Computed values

Calculations on the initial uptake of MoCl5 with no inhibitor on adsorbate-free TiN(100) paired with non-crystalline SiO<sub>2</sub> bearing 4.1 OH per square nanometre (precursor partial pressure 10 Pa) with transition-state theory on r²SCAN+rVV10 (no better than guessing on published processes) (remark: this method missed its lab check on sticking probabilities; first steps on ideal surfaces, not a film's selectivity; one patch of a glass that a learned potential made; the slab has a lower form; this approach missed its lab check on selectivity; uptake on SiO2 may be too low; uptake on TiN(100) may be too high) yield a lg of the uptake rate on TiN(100) relative to that on SiO<sub>2</sub>, at 250 °C of 1.0, a lg of the uptake rate on TiN(100) relative to that on SiO<sub>2</sub>, at 400 °C of 1.8 and a lg of the uptake rate on TiN(100) relative to that on SiO<sub>2</sub>, at 550 °C of 2.2.